First-principles data

r²SCAN+rVV10 predicts that polar o-Hf0.5Zr0.5O2 with 6.25% of the cations replaced by Fe and 1.56% of the O sites left vacant as compensation (zero stress, single Hf15Zr15Fe2O63 SQS cell, homogeneous polarization switching with polar and spacer layers interchanged) (remark: this method missed its lab check; another path to the same state is lower; real films switch at far lower fields) has an intrinsic coercive field from the path's steepest slope (forward) of 15.1 MV/cm and an intrinsic coercive field from the path's steepest slope (backward) of 13.2 MV/cm. GGA-PBEsol predicts that polar o-Hf0.5Zr0.5O2 with 3.12% of the cations replaced by Mg and 1.56% of the O sites left vacant as compensation ((111) film with εxx = εyy = -2% in the film plane, one Zr16Hf15MgO63 SQS supercell, all polar units switched together via the tetragonal phase) (remark: the same calculation in r2SCAN+rVV10 missed its lab check; the tetragonal structure is distorted; real films switch at far lower fields) has an intrinsic coercive field from the path's steepest slope (forward) of 11.9 MV/cm and an intrinsic coercive field from the path's steepest slope (backward) of 8.3 MV/cm. r²SCAN+rVV10 gives wurtzite AlN doped with 16.7% B on the cation sites ((0001) thin film, in-plane biaxial strain 0%, one Al40B8N48 quasirandom supercell, homogeneous ferroelectric switching along the path through the planar h-BN-like configuration) (remark: this method missed its lab check; real films switch at far lower fields) an intrinsic coercive field from the path's steepest slope (forward) of 38.0 MV/cm and an intrinsic coercive field from the path's steepest slope (backward) of 37.6 MV/cm. r²SCAN+rVV10 predicts that wurtzite AlN with In on 33.3% of the cation sites ((0001) film at 0% biaxial strain, one quasi-random Al32In16N48 cell, uniform polarization reversal through the layered hexagonal structure) (remark: this method missed its lab check; real films switch at far lower fields) has an intrinsic coercive field from the path's steepest slope (forward) of 41.7 MV/cm and an intrinsic coercive field from the path's steepest slope (backward) of 42.2 MV/cm. LDA gives Ti-alloyed polar Pca2₁ HfO2 with Ti on 6.25% of cation sites ((111)-oriented film at +2% epitaxial strain, biaxial, one Hf30Ti2O64 special quasirandom structure, uniform switching in which polar layers become spacers and vice versa) (remark: the same calculation in r2SCAN+rVV10 missed its lab check; real films switch at far lower fields) an intrinsic coercive field from the path's steepest slope (forward) of 14.9 MV/cm and an intrinsic coercive field from the path's steepest slope (backward) of 14.9 MV/cm. r²SCAN predicts that polar o-Hf0.5Zr0.5O2 with 6.25% of the cations replaced by Sc and 1.56% of the O sites left vacant as compensation (biaxially strained (+1%) (001) film, single Hf15Zr15Sc2O63 SQS, coherent polarization reversal, O-crossing path through Pbcm (cation planes traversed)) (remark: the same calculation in r2SCAN+rVV10 missed its lab check; real films switch at far lower fields) has an intrinsic coercive field from the path's steepest slope (forward) of 17.5 MV/cm and an intrinsic coercive field from the path's steepest slope (backward) of 17.2 MV/cm. r²SCAN+rVV10 gives Zn/Si co-substituted wurtzite GaN with cation-site fractions of 8.33% Zn and 8.33% Si (zero pressure, single Ga40Zn4Si4N48 SQS realization, uniform (no nucleation or domain walls) switching through the layered hexagonal structure) (remark: this method missed its lab check; real films switch at far lower fields) an intrinsic coercive field from the path's steepest slope (forward) of 41.4 MV/cm and an intrinsic coercive field from the path's steepest slope (backward) of 42.6 MV/cm. r²SCAN+rVV10 gives wurtzite ZnO doped with 8.33% Mg on the cation sites (zero pressure, single Zn44Mg4O48 SQS realization, uniform (no nucleation or domain walls) switching through the layered hexagonal structure) (remark: this method missed its lab check; real films switch at far lower fields) an intrinsic coercive field from the path's steepest slope (forward) of 16.4 MV/cm and an intrinsic coercive field from the path's steepest slope (backward) of 16.3 MV/cm. r²SCAN gives ZrO2 (polar orthorhombic, No. 29) doped with Lu and Nb on 6.25% and 6.25% of the cation sites respectively (no applied stress, one quasirandom Zr28Lu2Nb2O64 supercell, single-domain homogeneous reversal, Pbcm-mediated, O crossing from one side of the cation planes to the other) (remark: the same calculation in r2SCAN+rVV10 missed its lab check; real films switch at far lower fields) an intrinsic coercive field from the path's steepest slope (forward) of 14.6 MV/cm and an intrinsic coercive field from the path's steepest slope (backward) of 14.5 MV/cm. LDA predicts that Pca2₁ HfO2 ((011) film, biaxial strain ε = -1%, uniform switching, spacer layer becoming polar and polar layer becoming spacer) (remark: the same calculation in r2SCAN+rVV10 missed its lab check; real films switch at far lower fields) has an intrinsic coercive field from the path's steepest slope (forward) of 18.7 MV/cm and an intrinsic coercive field from the path's steepest slope (backward) of 18.7 MV/cm. r²SCAN+rVV10 gives polar o-HfO2 with 6.25% of the cations replaced by Y and 1.56% of the O sites left vacant as compensation (no applied stress, one quasirandom Hf30Y2O63 supercell, single-domain homogeneous reversal, Pbcm-mediated, O crossing from one side of the cation planes to the other) (remark: this method missed its lab check; real films switch at far lower fields) an intrinsic coercive field from the path's steepest slope (forward) of 18.6 MV/cm and an intrinsic coercive field from the path's steepest slope (backward) of 17.9 MV/cm. r²SCAN+rVV10 gives HfO2 (polar orthorhombic, No. 29) doped with Gd and Ta on 6.25% and 6.25% of the cation sites respectively (no applied stress, one quasirandom Hf28Gd2Ta2O64 supercell, single-domain homogeneous reversal, Pbcm-mediated, O crossing from one side of the cation planes to the other) (remark: this method missed its lab check; real films switch at far lower fields) an intrinsic coercive field from the path's steepest slope (forward) of 17.4 MV/cm and an intrinsic coercive field from the path's steepest slope (backward) of 17.3 MV/cm. r²SCAN+rVV10 gives polar orthorhombic (Pca21) ZrO2 with Sr on 6.25% of the cation sites and compensating vacancies on 3.12% of the O sites, with the dopants filling adjacent cation planes in turn, normal to the polar phase's c axis (stress-free, Zr30Sr2O62 cell, uniform polarization reversal with oxygen crossing the cation planes, through Pbcm) (remark: this method missed its lab check; real films switch at far lower fields) an intrinsic coercive field from the path's steepest slope (forward) of 15.4 MV/cm and an intrinsic coercive field from the path's steepest slope (backward) of 15.5 MV/cm. r²SCAN+rVV10 predicts that wurtzite Al0.75Sc0.25N doped with 12.5% Lu on the cation sites (zero pressure, single Al30Sc12Lu6N48 SQS realization, uniform (no nucleation or domain walls) switching through the layered hexagonal structure) (remark: this method missed its lab check; real films switch at far lower fields) has an intrinsic coercive field from the path's steepest slope (forward) of 13.6 MV/cm and an intrinsic coercive field from the path's steepest slope (backward) of 13.2 MV/cm. GGA-PBEsol gives wurtzite Al0.67Sc0.33N with B on 4.17% of the cation sites (stress-free, one quasi-random Al30Sc16B2N48 cell, uniform polarization reversal through the layered hexagonal structure) (remark: the same calculation in r2SCAN+rVV10 missed its lab check; real films switch at far lower fields) an intrinsic coercive field from the path's steepest slope (forward) of 12.2 MV/cm and an intrinsic coercive field from the path's steepest slope (backward) of 12.5 MV/cm. LDA gives Pca21-phase ZrO2 in which Ce fills adjacent cation planes normal to b in turn, on 6.25% of the cation sites (shift-across path via Pbcm (O crosses the cation planes), homogeneous reversal, Zr30Ce2O64 cell, zero stress) (remark: the same calculation in r2SCAN+rVV10 missed its lab check; real films switch at far lower fields) an intrinsic coercive field from the path's steepest slope (forward) of 14.0 MV/cm and an intrinsic coercive field from the path's steepest slope (backward) of 14.0 MV/cm. r²SCAN predicts that polar orthorhombic (Pca21) Hf0.5Zr0.5O2 with Sn on 6.25% of the cation sites and uncompensated vacancies on 1.56% of the O sites (stress-free, one quasi-random Hf15Zr15Sn2O63 cell, uniform polarization reversal with the polar and spacer layers swapping roles) (remark: the same calculation in r2SCAN+rVV10 missed its lab check; another path to the same state is lower; real films switch at far lower fields) has an intrinsic coercive field from the path's steepest slope (forward) of 10.7 MV/cm and an intrinsic coercive field from the path's steepest slope (backward) of 9.3 MV/cm. LDA gives Ce-alloyed polar Pca2₁ Hf0.5Zr0.5O2 with Ce on 9.38% of cation sites (no applied stress, one quasirandom Zr15Hf14Ce3O64 supercell, single-domain homogeneous reversal, Pbcm-mediated, O crossing from one side of the cation planes to the other) (remark: the same calculation in r2SCAN+rVV10 missed its lab check; real films switch at far lower fields) an intrinsic coercive field from the path's steepest slope (forward) of 15.6 MV/cm and an intrinsic coercive field from the path's steepest slope (backward) of 15.5 MV/cm. r²SCAN gives polar o-Hf0.5Zr0.5O2 with 6.25% of the cations replaced by Gd and 1.56% of the O sites left vacant as compensation (biaxially strained (-1%) (001) film, single Hf15Zr15Gd2O63 SQS, coherent polarization reversal, O-crossing path through Pbcm (cation planes traversed)) (remark: the same calculation in r2SCAN+rVV10 missed its lab check; real films switch at far lower fields) an intrinsic coercive field from the path's steepest slope (forward) of 18.2 MV/cm and an intrinsic coercive field from the path's steepest slope (backward) of 17.3 MV/cm. GGA-PBEsol predicts that ZrO2 (polar orthorhombic, No. 29) doped with Sc and Nb on 12.5% and 12.5% of the cation sites respectively (σ = 0, Zr24Sc4Nb4O64 SQS (one configuration), homogeneous P reversal through P4_2/nmc) (remark: the same calculation in r2SCAN+rVV10 missed its lab check; real films switch at far lower fields) has an intrinsic coercive field from the path's steepest slope (forward) of 9.3 MV/cm and an intrinsic coercive field from the path's steepest slope (backward) of 10.6 MV/cm. GGA-PBEsol gives ZrO2 (polar orthorhombic, No. 29) doped with Al and Ta on 12.5% and 12.5% of the cation sites respectively (zero stress, single Zr24Al4Ta4O64 SQS cell, homogeneous polarization switching with polar and spacer layers interchanged) (remark: the same calculation in r2SCAN+rVV10 missed its lab check; real films switch at far lower fields) an intrinsic coercive field from the path's steepest slope (forward) of 5.8 MV/cm and an intrinsic coercive field from the path's steepest slope (backward) of 5.7 MV/cm. GGA-PBEsol gives Ti-alloyed polar Pca2₁ Hf0.5Zr0.5O2 with Ti on 6.25% of cation sites (biaxially strained (0%) (111) film, single Hf15Zr15Ti2O64 SQS, coherent polarization reversal, O-crossing path through Pbcm (cation planes traversed)) (remark: the same calculation in r2SCAN+rVV10 missed its lab check; real films switch at far lower fields) an intrinsic coercive field from the path's steepest slope (forward) of 15.1 MV/cm and an intrinsic coercive field from the path's steepest slope (backward) of 15.6 MV/cm. r²SCAN+rVV10 predicts that Ga–Sc co-doped polar o-phase Hf0.5Zr0.5O2 (Pca2_1) with Ga on 6.25% and Sc on 6.25% of cation sites, compensated by vacancies on 3.12% of O sites (no applied stress, one quasirandom Hf14Zr14Ga2Sc2O62 supercell, single-domain homogeneous reversal, Pbcm-mediated, O crossing from one side of the cation planes to the other) (remark: this method missed its lab check; a more distorted form of the stress-free polar phase is lower; includes an atom's hop to another site; real films switch at far lower fields) has an intrinsic coercive field from the path's steepest slope (forward) of 14.7 MV/cm and an intrinsic coercive field from the path's steepest slope (backward) of 17.1 MV/cm. r²SCAN gives La–Si co-doped polar o-phase Hf0.5Zr0.5O2 (Pca2_1) with La on 6.25% and Si on 3.12% of cation sites, compensated by vacancies on 1.56% of O sites (zero stress, single Zr15Hf14La2SiO63 SQS cell, homogeneous polarization switching with polar and spacer layers interchanged) (remark: the same calculation in r2SCAN+rVV10 missed its lab check; includes an atom's hop to another site; real films switch at far lower fields) an intrinsic coercive field from the path's steepest slope (forward) of 23.1 MV/cm and an intrinsic coercive field from the path's steepest slope (backward) of 10.7 MV/cm. r²SCAN gives wurtzite Al0.75Sc0.25N doped with 8.33% La on the cation sites (zero pressure, single Al32Sc12La4N48 SQS realization, uniform (no nucleation or domain walls) switching through the layered hexagonal structure) (remark: the same calculation in r2SCAN+rVV10 missed its lab check; real films switch at far lower fields) an intrinsic coercive field from the path's steepest slope (forward) of 23.3 MV/cm and an intrinsic coercive field from the path's steepest slope (backward) of 23.1 MV/cm. r²SCAN+rVV10 gives polar orthorhombic (Pca21) HfO2 with Mg on 3.12% of the cation sites and compensating vacancies on 1.56% of the O sites (stress-free, one quasi-random Hf31MgO63 cell, uniform polarization reversal with the polar and spacer layers swapping roles) (remark: this method missed its lab check; another path to the same state is lower; real films switch at far lower fields) an intrinsic coercive field from the path's steepest slope (forward) of 18.2 MV/cm and an intrinsic coercive field from the path's steepest slope (backward) of 15.7 MV/cm. GGA-PBEsol gives Te-alloyed polar Pca2₁ Hf0.5Zr0.5O2 with Te on 3.12% of cation sites (no applied stress, one quasirandom Zr16Hf15TeO64 supercell, single-domain homogeneous reversal, Pbcm-mediated, O crossing from one side of the cation planes to the other) (remark: the same calculation in r2SCAN+rVV10 missed its lab check; real films switch at far lower fields) an intrinsic coercive field from the path's steepest slope (forward) of 16.8 MV/cm and an intrinsic coercive field from the path's steepest slope (backward) of 16.3 MV/cm. GGA-PBEsol gives polar Pca2₁ HfO2 with cation-site Nb and anion-site N fractions of 6.25% and 3.12% respectively (zero stress, single Hf30Nb2O62N2 SQS cell, homogeneous polarization switching with polar and spacer layers interchanged) (remark: the same calculation in r2SCAN+rVV10 missed its lab check; real films switch at far lower fields) an intrinsic coercive field from the path's steepest slope (forward) of 14.3 MV/cm and an intrinsic coercive field from the path's steepest slope (backward) of 14.5 MV/cm. r²SCAN+rVV10 gives polar o-HfO2 with 3.12% of the cations replaced by Ca and 1.56% of the O sites left vacant as compensation (biaxially strained (+3%) (111) film, single Hf31CaO63 SQS, coherent polarization reversal, O-crossing path through Pbcm (cation planes traversed)) (remark: this method missed its lab check; real films switch at far lower fields) an intrinsic coercive field from the path's steepest slope (forward) of 19.0 MV/cm and an intrinsic coercive field from the path's steepest slope (backward) of 17.7 MV/cm. r²SCAN+rVV10 gives wurtzite GaN with Sc on 25% of the cation sites ((0001) film at +1% biaxial strain, one quasi-random Ga36Sc12N48 cell, uniform polarization reversal through the layered hexagonal structure) (remark: this method missed its lab check; real films switch at far lower fields) an intrinsic coercive field from the path's steepest slope (forward) of 26.6 MV/cm and an intrinsic coercive field from the path's steepest slope (backward) of 26.8 MV/cm. LDA predicts that Ge-alloyed polar Pca2₁ Hf0.5Zr0.5O2 with Ge on 6.25% of cation sites (biaxially strained (-1%) (111) film, single Hf15Zr15Ge2O64 SQS, coherent polarization reversal, O-crossing path through Pbcm (cation planes traversed)) (remark: the same calculation in r2SCAN+rVV10 missed its lab check; real films switch at far lower fields) has an intrinsic coercive field from the path's steepest slope (forward) of 16.7 MV/cm and an intrinsic coercive field from the path's steepest slope (backward) of 17.0 MV/cm. r²SCAN predicts that HfO2 (polar orthorhombic, No. 29) doped with Y and Ta on 6.25% and 6.25% of the cation sites respectively (no applied stress, one quasirandom Hf28Y2Ta2O64 supercell, single-domain homogeneous reversal, Pbcm-mediated, O crossing from one side of the cation planes to the other) (remark: the same calculation in r2SCAN+rVV10 missed its lab check; real films switch at far lower fields) has an intrinsic coercive field from the path's steepest slope (forward) of 18.7 MV/cm and an intrinsic coercive field from the path's steepest slope (backward) of 18.6 MV/cm.